According to r²SCAN on r²SCAN+rVV10 geometries, a surface Mo atom (bonded to H, O and 10 Mo; 1.1 Å below the adsorbate-free surface's top heavy atom) beside the adsorbed product of the step H2O → OH* + H* (H2O dissociates at a bond to H) on p(2×1)-O/Mo(110) (0.5 ML, threefold hollow) (adsorbate coverage of 0.89 per nm²) (remark: the product may have lower forms) has a Bader charge on Mo in the ground state of 0.52 e and a Bader charge on core-ionised Mo, counting the hole's positive charge of 0.07 e.